Calculated properties

At the transition-state theory on RPBE with PBEsol's prefactor level, a single Ni adatom at an A step (with a square microfacet) of Rh(111) (remark: the same calculation in r2SCAN+rVV10 missed its lab check on barriers; only a scale, as the barrier is under 3 kT) shows an adatom jump rate per path on the terrace at 400 °C of 2.1e+11 s⁻¹.
According to transition-state theory on PBEsol, a single Ru adatom at an A step (with a square microfacet) of Hf(0001) (remark: the same calculation in r2SCAN+rVV10 missed its lab check on barriers) has an adatom jump rate per path on the terrace at 25 °C of 370000 s⁻¹, an adatom jump rate per path on the terrace at 100 °C of 9.1e+06 s⁻¹, an adatom jump rate per path on the terrace at 250 °C of 3.5e+08 s⁻¹ and an adatom jump rate per path on the terrace at 400 °C of 2.7e+09 s⁻¹.